Calculated properties

Formula  Space group  System  Method  Remark  ΔE<sub>B</sub>(O 1s) relative to the same site in the perfect lattice [eV]  O 1s core-level binding energy shift relative to the average over O sites in the perfect crystal [eV]  Initial-state term of ΔE<sub>B</sub>(O 1s) (defective minus perfect crystal, same site) [eV]  Final-state contribution to the O 1s core-level shift relative to the same site in the perfect crystal [eV]
hexagonal La<sub>2</sub>O<sub>3</sub>  P-3m1, No. 164  zirconium–vacancy defect pair (Zr<sub>La</sub>–V<sub>O</sub>), charge +1, on the O site with 6 La at 2.73 Å, atom: O with 1 Zr at 2.05 Å and 3 La at 2.43 to 2.47 Å, 2.1 Å from the defect  r²SCAN ΔSCF  such values missed their lab check  0.45  0.58  0.49  -0.04